* Zr2TiN3 in Immm, no. 71, dilute F dopant: r2SCAN enthalpy of solution of F substituting for N -3.28 eV, solution energy of F on the N site at saturation 1.53 eV, relaxation volume of F on the N site 4.1 Å3
* Nb3N in Pnma, no. 62, dilute F dopant: LDA enthalpy of solution of F substituting for N -1.68 eV, solution energy of F on the N site at saturation 2.50 eV, relaxation volume of F on the N site 2.1 Å3